HSE06 predicts that a vacant O site with NH introduced, near the interface of amorphous HfO$_2$ on amorphous In$_2$O$_3$ (1.0 Å into the amorphous HfO2 from interface 1) (remark: one site in one model; the passivant doesn't stay bonded at the defect; the defect moves or rebonds away from this site; a nearby site is lower; a lower state of another sort isn't counted; includes a wider rearrangement of the stack; its depth differs with its charge; this method missed its lab check) has an E(+6/+5) − E$_V$, with E$_V$ of amorphous In$_2$O$_3$ of 1.10 eV and an E(+5/0) − E$_V$, with E$_V$ of amorphous In$_2$O$_3$ of 1.70 eV.